Calculated properties

According to DFT (r2SCAN), BiSc₄TeSe₂ (P2/m) has a mean imaginary part of the interband dielectric function from 800 to 2500 nm of 16.

At the DFT (r2SCAN) level, Zr₂CoH₅ (P4/ncc) shows a mean imaginary part of the interband dielectric function from 800 to 2500 nm of 26.

According to DFT (r2SCAN), Sc₃Mg₃PdGe₂ (P6̄2m) has a mean imaginary part of the interband dielectric function from 800 to 2500 nm of 28.

At the DFT (r2SCAN) level, La₂NiSi₂ (C2/m) shows a mean imaginary part of the interband dielectric function from 800 to 2500 nm of 27.

At the DFT (r2SCAN) level, TaPdPt (Ama2) shows a mean imaginary part of the interband dielectric function from 800 to 2500 nm of 9.0.

At the DFT (r2SCAN) level, Hf4InAsN2 (P-6m2) shows a mean imaginary part of the interband dielectric function from 800 to 2500 nm of 35.

According to DFT (r2SCAN), Ba₂MgIr₂Ga (Ibam) has a mean imaginary part of the interband dielectric function from 800 to 2500 nm of 24.

At the DFT (r2SCAN) level, La2NiSi3 (Fmmm) shows a mean imaginary part of the interband dielectric function from 800 to 2500 nm of 20.

At the DFT (r2SCAN) level, Sc₂BiP (R3̄m) shows a mean imaginary part of the interband dielectric function from 800 to 2500 nm of 12.

At the DFT (r2SCAN) level, Zr₄InC₂ (R3̄m) shows a mean imaginary part of the interband dielectric function from 800 to 2500 nm of 25.

At the DFT (r2SCAN) level, TaGaAl (Cmcm) shows a mean imaginary part of the interband dielectric function from 800 to 2500 nm of 23.

According to DFT (r2SCAN), SrPtGa₂Ge (Imm2) has a mean imaginary part of the interband dielectric function from 800 to 2500 nm of 22.

According to DFT (r2SCAN), LaNbB₄ (P6/mmm) has a mean imaginary part of the interband dielectric function from 800 to 2500 nm of 33.

At the DFT (r2SCAN) level, Zr6CoAs2 (P-62m) shows a mean imaginary part of the interband dielectric function from 800 to 2500 nm of 38.

At the DFT (r2SCAN) level, Sc₂NiB₆ (Pbam) shows a mean imaginary part of the interband dielectric function from 800 to 2500 nm of 29.

At the DFT (r2SCAN) level, HfIrGe (P6̄2m) shows a mean imaginary part of the interband dielectric function from 800 to 2500 nm of 23.

According to DFT (r2SCAN), Y₂Rh₄Pt₂B (I4/mmm) has a mean imaginary part of the interband dielectric function from 800 to 2500 nm of 27.

According to r2SCAN+rVV10, La₅RhTe₄ (I4/mmm) has a mean imaginary part of the interband dielectric function from 800 to 2500 nm of 14.

At the DFT (r2SCAN) level, La₂NiN₃ (Immm) shows a mean imaginary part of the interband dielectric function from 800 to 2500 nm of 7.2.

According to DFT (r2SCAN), Sc2Rh3In2 (R-3m) has a mean imaginary part of the interband dielectric function from 800 to 2500 nm of 29.

At the DFT (r2SCAN) level, YTi₂CoIr (I4mm) shows a mean imaginary part of the interband dielectric function from 800 to 2500 nm of 32.

According to DFT (r2SCAN), Pu₃GeC (P6₃/mmc) has a mean imaginary part of the interband dielectric function from 800 to 2500 nm of 24.

At the DFT (r2SCAN) level, Rh₃PtGa (C2/c) shows a mean imaginary part of the interband dielectric function from 800 to 2500 nm of 84.

According to DFT (r2SCAN), SrSnSi (C2/m) has a mean imaginary part of the interband dielectric function from 800 to 2500 nm of 5.1.

According to DFT (r2SCAN), La₃Pd₄Au₂ (C2/m) has a mean imaginary part of the interband dielectric function from 800 to 2500 nm of 26.

At the DFT (r2SCAN) level, YRuAsO (P4/nmm) shows a mean imaginary part of the interband dielectric function from 800 to 2500 nm of 4.6.

According to DFT (r2SCAN), Ce2Rh3Be (R-3m) has a mean imaginary part of the interband dielectric function from 800 to 2500 nm of 43.

According to DFT (r2SCAN), ZrZnSb₂ (Amm2) has a mean imaginary part of the interband dielectric function from 800 to 2500 nm of 25.

At the DFT (r2SCAN) level, BaLaAuSi₃ (Fmmm) shows a mean imaginary part of the interband dielectric function from 800 to 2500 nm of 17.

At the r2SCAN+rVV10 level, Sc₄Bi₂AsTe (P2/m) shows a mean imaginary part of the interband dielectric function from 800 to 2500 nm of 11.

According to DFT (r2SCAN), V₅GeB₂ (I4/mcm) has a mean imaginary part of the interband dielectric function from 800 to 2500 nm of 42.

According to DFT (r2SCAN), Zr₁₀MoBi₅ (I422) has a mean imaginary part of the interband dielectric function from 800 to 2500 nm of 39.